Computed values

formula  symmetry  system  theory  lowest phonon frequency (over a small supercell's wavevectors without the translations, negative if imaginary, at 4% biaxial strain) [THz]  lowest phonon frequency (over a small supercell's wavevectors without the translations, negative if imaginary, at 6% biaxial strain) [THz]
nickel monoaluminide (NiAl)  Pm-3m, cubic  in biaxial tension in (100), equal strains in the plane, free along its normal  DFT-r2SCAN  2.48  1.50